Computed values

According to LDA, the β-gallium sesquioxide (100) surface (C2/m, no. 12) (6.0 Å film) has an ionization potential (IP) of 7.33 eV.

At the HSE06@PBE level, a sheet of MoTeSe (C2/m) (1 layer) shows an ionization potential (IP) of 5.07 eV.

In experiments on SiO2 (amorphous), the ionisation energy is 9.4 eV. At the GGA-PBEsol level, a (110) slab of orthorhombic tridymite (silicon(IV) oxide) (C2221, no. 20) (8.7 Å film) shows an ionization potential (IP) of 8.28 eV.

At the PBE+D3 level, a sheet of In5GaS6 (remark: doubtful) shows an ionization potential (IP) of 6.48 eV.